crystal; space group; system; functional; remark; result
triclinic CaAsOF5; P1; -; DFT-HSE06; -; calculated least direct gap 5.73 eV
CaPd2Ga2; P4/nmm; -; DFT-r2SCAN; -; bulk modulus 95 GPa
orthorhombic Hf2KS4; Pmmn; -; DFT-r2SCAN; -; formation energy -1.83 eV per atom
monoclinic Ga3Zr8C6; P2/m; -; DFT-r2SCAN; -; "density 6.77 g/cm³; cohesive energy 6.76 eV/atom; states at Fermi level 0.182 per eV per atom"
trigonal FeAcGe2O7; P3_121; -; r2SCAN+U; -; net magnetic moment 0.00 μB per atom
InGa3O6; Cm; -; r2SCAN+rVV10; -; volume 11.4 Å³ per atom
monoclinic Ga15CuAs15I; Cm; (100)-oriented surface; DFT-r2SCAN; may be polar; surface energy 0.63 J/m²
tetragonal SrB2C2; I4/mcm; -; DFT-r2SCAN; -; volume 11.8 Å³ per atom